| compound | space group | system | theory | remark | result |
|---|---|---|---|---|---|
| Mo3S5Se | No. 156 | - | GFN1-xTB (tight binding) | doubtful: it relaxed to a cell whose proportions differ from the given one's by over 8% | lowest optical phonon at the zone centre (negative if imaginary) 20.54 cm⁻¹ |
| ClFILu | No. 160 | - | rVV10 | - | lowest optical phonon at the zone centre (negative if imaginary) 76.16 cm⁻¹ |
| TiNiGe | Pnma | -2% uniaxial strain along [010] | MACE-MPA-0 (machine-learned potential) | - | lowest optical phonon at the zone centre (negative if imaginary) 88.02 cm⁻¹ |
| V2Ni2PtPd | Pmm2 | - | DFT-PBEsol | - | lowest optical phonon at the zone centre (negative if imaginary) 80.23 cm⁻¹ |
| Hf4TaW3Si4 | I-42m | -2.25% biaxial strain in the (001) plane, other dimensions held | MACE-MPA-0 (machine-learned potential) | - | lowest optical phonon at the zone centre (negative if imaginary) -71.64 cm⁻¹ |
| MgZrTeO6 | P312 | - | DFT-PBEsol | - | lowest optical phonon at the zone centre (negative if imaginary) 42.89 cm⁻¹ |
| CaTeO4 (calcium tellurate) | No. 13 | - | DFT-r2SCAN | - | lowest optical phonon at the zone centre (negative if imaginary) 93.37 cm⁻¹; mean electronic relative permittivity 3.517; long-wavelength refractive index (mean over directions) 1.875 |
| Al2LaPt2Sc | No. 164 | at 8 GPa | DFT-r2SCAN | - | lowest optical phonon at the zone centre (negative if imaginary) 80.56 cm⁻¹ |